{"compound": "Na2C2O4", "space_group": "P21/c", "method": "HSE06 hybrid DFT", "theoretical band gap [eV]": 5.1}
{"compound": "LiRh5In4", "space_group": "C2/m", "method": "DFT (PBEsol)", "density [g/cm³]": 10.44, "energy above competing phases [meV/atom]": -5, "states at Fermi level [per eV per atom]": 0.30}
{"compound": "A-La2O3", "method": "PBE0", "theoretical least direct gap [eV]": 6.15, "theoretical band gap with spin-orbit coupling [eV]": 6.01, "density [g/cm³]": 6.62, "measured": "band gap 6.0 eV, density 6500 kg/m³; La2O3 (C-form, Ia-3): optical gap 5.6 eV (film, onset of strong absorption, UV absorption edge)"}
{"compound": "Mg2Cd3TeSe4", "space_group": "I-4m2", "system": "(100) surface plane", "method": "r2SCAN+rVV10", "surface energy [J/m²]": 0.5}
{"compound": "Pd2HfGa", "space_group": "P6_3/mmc", "system": "(10-13) surface plane", "method": "DFT (PBEsol)", "surface energy [J/m²]": 1.8}
{"compound": "NaBH4", "space_group": "P42/nmc", "method": "r2SCAN+rVV10", "shear modulus [GPa]": 13, "Young's modulus [GPa]": 34}
{"compound": "Rb2SrTaO3N", "space_group": "Pc", "method": "DD-RSH-CAM with spin-orbit coupling", "theoretical band gap [eV]": 5.7}
{"compound": "Fe2P-type Pd2Ge", "system": "(10-11) surface plane", "method": "r2SCAN meta-GGA", "surface energy [J/m²]": 1.4}
{"compound": "Ba3Ge2Si2Se", "space_group": "I4cm", "method": "r2SCAN meta-GGA", "volume [Å³ per atom]": 31}
{"compound": "Tl2Al2W3MoO16", "space_group": "P3m1", "method": "r2SCAN+rVV10", "bulk modulus [GPa]": 51}
{"compound": "Cu4Al20TeS31", "space_group": "P1", "method": "HSE06 hybrid DFT", "theoretical least direct gap [eV]": 2.74, "theoretical band gap with spin-orbit coupling [eV]": 2.72}
{"compound": "MgHg2Cd8RuS12", "space_group": "P1", "method": "r2SCAN+rVV10", "shear modulus [GPa]": 15, "Young's modulus [GPa]": 43}
{"compound": "brownmillerite Ca2Al2O5", "method": "derived from HSE06, and from the study of self-trapping (r2SCAN, with the carrier's self-interaction removed), with any spin-orbit correction", "theoretical band gap, with any spin-orbit shift, less the depth of the self-trapped hole's level [eV]": 3.73}
{"compound": "K3Au", "space_group": "Cmce", "method": "r2SCAN+rVV10", "theoretical band gap [eV]": 0.0}
{"compound": "Ra4ThO6", "space_group": "R-3c", "method": "HSE06 hybrid DFT", "theoretical least direct gap [eV]": 3.94}
{"compound": "Fe2NiPt2Al", "space_group": "P2/m", "method": "r2SCAN meta-GGA", "formation energy [eV per atom]": -0.5}
{"compound": "Y2Pd6B", "space_group": "R-3m", "method": "r2SCAN meta-GGA", "magnetic moment [μB per atom]": 0.0}
{"compound": "CrSiO3", "space_group": "Pnma", "method": "r2SCAN+U", "volume [Å³ per atom]": 11}
{"compound": "Sr2BiVO6", "space_group": "Cmc2_1", "method": "HSE06 hybrid DFT", "theoretical band gap [eV]": 4.2}
{"compound": "Na3SbO", "space_group": "Cmc2_1", "method": "r2SCAN+rVV10", "density [g/cm³]": 3.26, "cohesive energy [eV/atom]": 2.88}
{"compound": "LaMnSi", "space_group": "P4/nmm", "system": "(001) surface plane", "method": "RPBE", "adsorption energy of N by RPBE [eV]": -0.85}
{"compound": "Ca4IrPd", "space_group": "C2/c", "method": "r2SCAN meta-GGA", "formation energy [eV per atom]": -0.5}
{"compound": "BeAl2O4", "space_group": "Fd-3m", "method": "a fit to the RPA's screening (on r2SCAN's bands)", "inverse range of the screening [Å⁻¹]": 1.52}
{"compound": "Sc2Hf2ZrSi3", "space_group": "Cmcm", "method": "r2SCAN meta-GGA", "volume [Å³ per atom]": 19}
{"compound": "ZrNb3C4", "space_group": "R-3m", "system": "(01-18) surface plane", "method": "r2SCAN meta-GGA", "work function [eV]": 3.5}
{"compound": "LiCa2Os3", "space_group": "P6_3/mmc", "method": "r2SCAN meta-GGA", "magnetic moment [μB per atom]": 0.0}
{"compound": "Ca2FeTaO6", "space_group": "P2_1/c", "method": "r2SCAN+U", "shear modulus [GPa]": 95, "Young's modulus [GPa]": 242}
{"compound": "YCuOTe", "space_group": "P4/nmm", "method": "the study of doping limits (r2SCAN, against HSE06's band edges)", "p-type doping limit above the valence-band top [eV]": -0.47, "n-type doping limit below the conduction-band bottom [eV]": 1.81}
{"compound": "Fe4GaB4", "space_group": "Immm", "method": "r2SCAN meta-GGA", "magnetic moment [μB per atom]": 0.8}
{"compound": "SbAs3O6", "space_group": "P2_12_12_1", "method": "Slack's formula on r2SCAN+rVV10's elastic constants", "lattice thermal conductivity at 300 K by Slack's formula [W/(m K)]": 1.2}
{"compound": "Sc2Zr3Hg4B8", "space_group": "P-3m1", "method": "r2SCAN meta-GGA", "density [g/cm³]": 8.88, "energy above competing phases [meV/atom]": 31, "cohesive energy [eV/atom]": 5.26, "states at Fermi level [per eV per atom]": 0.20}
{"compound": "Li10Zn8N9", "space_group": "P31m", "method": "r2SCAN meta-GGA", "volume [Å³ per atom]": 10}